Simulation summary

Task: estimate the r2SCAN result for Ge2As2STe4 [No. 8].
Answer: formation enthalpy 0.01 eV atom⁻¹

Task: estimate the PBE result for Co3NiSi8 [No. 12] (+1.6% biaxial strain in the (100) plane).
Answer: D(E) averaged from about 0.4 eV below to about 0.4 eV above EF 0.291 states/eV per atom and ⟨σ∥⟩ (tension positive) 4.948 GPa

Q: What does LDA give for PtNi3Si4 [No. 146] (+1.6% uniaxial strain along [0001])?
A: The atomic volume is 11.9 Å³ per atom.

Task: estimate the PBEsol result for Na3Cl2Br [P-6m2] (-1.5% biaxial strain in the (0001) plane).
Answer: static k value 6.3

Q: What does PBE give for MnFe3Pd2Pt2 [No. 99] (-1.2% uniaxial strain along [001])?
A: The average transverse strain is 0.450 %.

Task: estimate the PET-MAD-S 1.6+D3(BJ) (machine-learned potential) result for ZnHgS2 [P-4m2].
Answer: atomic volume 22.3 Å³ per atom

Q: What does PBEsol give for Hf2Ru2VN5 [I4/mmm] (on the lattice of Hf2Ti2VN5)?
A: The net magnetization is 0.09 μB per atom.

Task: estimate the PBEsol result for ordered CdTe0.75Se0.25 [No. 215].
Answer: hole effective mass (harmonic mean over directions) 0.125 m_e

Task: estimate the revTPSS result for HfZr2Nb2N5 [No. 160] (+0.8% biaxial strain in the (0001) plane).
Answer: D(E) averaged from about 0.2 eV below to about 0.2 eV above EF 0.355 states/eV per atom

Q: What does PBE+U give for Sr4V2CO9 [Imm2]?
A: The atomic volume is 14.3 Å³ per atom.

Q: What does PBE give for Sc3NiGe3 [Pnma]?
A: The formation enthalpy is -0.79 eV atom⁻¹.

Q: What does r2SCAN give for ordered In0.5Ga0.5Sb [No. 21]?
A: The formation enthalpy is 0.02 eV atom⁻¹.

Q: What does r2SCAN give for GeSc2SeTe3 [No. 44]?
A: The formation enthalpy is -1.02 eV atom⁻¹.

Task: estimate the PET-OMat-S+D3(BJ) (machine-learned potential) result for ordered In0.4Ga0.6Sb [No. 119].
Answer: formation enthalpy -0.05 eV atom⁻¹

Task: estimate the LDA result for CoAu2Ag [No. 25] (+1.5% biaxial strain in the (001) plane, other dimensions held).
Answer: D(E) averaged from about 0.2 eV below to about 0.2 eV above EF 1.210 states/eV per atom, mean Fermi velocity ⟨vF⟩ 2.486 10⁵ m/s, spin polarization around the Fermi energy -73.44 % and largest single-site spin moment (m_max) 1.793 Bohr magnetons

Task: estimate the PBEsol result for AgBr [Fm-3m] (on the lattice of AgCl).
Answer: hole effective mass (harmonic mean over directions) 0.408 m_e
As measured, unstrained AgBr (Fm-3m) has a hole mass of 1.71 m_e (single crystal, polaron mass; one of two values from band anisotropy, cyclotron resonance).

Q: What does r2SCAN give for lithium metathioborate [No. 156] (+1% uniaxial strain along [0001])?
A: The electron effective mass is 0.39 m_e.

Task: estimate the PBEsol result for WTi4C5 [R-3m] (-1.5% biaxial strain in the (0001) plane).
Answer: strain along the (0001) plane normal 0.937 %

Q: What does r2SCAN+rVV10 give for RuCo3Si4 [No. 146] (-2% biaxial strain in the (0001) plane)?
A: The D(E) averaged from about 0.2 eV below to about 0.2 eV above EF is 0.328 states/eV per atom, the spin polarization around the Fermi energy is -55.04 % and the largest single-site spin moment (m_max) is 0.432 Bohr magnetons.

Task: estimate the PBEsol result for bcc titanium.
Answer: D(E) averaged from about 0.2 eV below to about 0.2 eV above EF 2.164 states/eV per atom and mean Fermi velocity ⟨vF⟩ 3.103 10⁵ m/s

Q: What does PET-OMAD-S (machine-learned potential) give for PbCdSTe [No. 59]?
A: The lowest optical phonon frequency at Γ (imaginary shown as negative) is 34.29 cm⁻¹.

Q: What does r2SCAN give for NiZn4 [No. 229]?
A: The calculated band-gap energy is 0.00 eV.

Task: estimate the PBEsol result for MnSe [P63/mmc].
Answer: lowest optical phonon frequency at Γ (imaginary shown as negative) 97.31 cm⁻¹

Task: estimate the RPBE result for rock salt lanthanum arsenide [No. 225].
Answer: calculated band-gap energy 0.00 eV